PBEsol on r²SCAN geometries run on Nb2N (P-31m), dissolved Zr, rich limits set by the pure elements or spontaneous vacancies, ignoring other compounds (remark: the same calculation in r2SCAN missed its lab check) finished: Nb-rich equilibrium activation enthalpy of diffusion via V_Nb, with its most stable site as the zero of energy = 6.35 eV, equilibrium activation energy for diffusion by the Nb vacancy mechanism, relative to its most stable site (N-rich limit) = 4.75 eV
RPBE on r²SCAN geometries run on Nb4N3 (I4/mmm), dissolved Mn, rich limits set by the pure elements or spontaneous vacancies, ignoring other compounds (remark: the same calculation in r2SCAN missed its lab check) finished: Nb-rich equilibrium activation enthalpy of diffusion via V_Nb, with its most stable site as the zero of energy = 4.41 eV, equilibrium activation energy for diffusion by the Nb vacancy mechanism, relative to its most stable site (N-rich limit) = 3.04 eV